Computed values

Formula & Space group & Theory & ΔHf [eV atom⁻¹] \\
\hline
In4AsBi3 & P-43m & r2SCAN meta-GGA & -0.13 \\
antiperovskite K₃OI & - & MACE-MPA-0 (machine-learned potential) & -1.35 \\